Simulation summary

compound	space group	functional	total magnetic moment per atom [μB/atom]
CdGa2O4	Pnma	r²SCAN	0.0
cubic niobium diiodide	F4̄3m, cubic	r²SCAN	0.0
tetragonal Li₂MgTi₂N₄	P4̄m2, tetragonal	r²SCAN	0.0
tetragonal BaLu₃Ir₄	P4/mmm, tetragonal	r²SCAN	0.0
MgGaF3	Pm-3m	r²SCAN	0.0
hexagonal CoAuO₂	P6₃/mmc, hexagonal	r²SCAN	0.0
rhombohedral RbYS₂	R3̄m, rhombohedral	r²SCAN	0.0
LaMgGa	P-62m	r²SCAN	0.0